Calculated properties

intermetallic Ru3Pd4 in C2/m
functional: LDA
mean density of states in a window of roughly ±0.4 eV centred on E_F: 1.235 states/eV per atom

bismuth arsenide (Bi4As3) in R-3m, C_{i}^{0} defect, calculated in a cell of 28 atoms
functional: HISS
mean density of states in a window of roughly ±0.4 eV centred on E_F: 0.424 states/eV per atom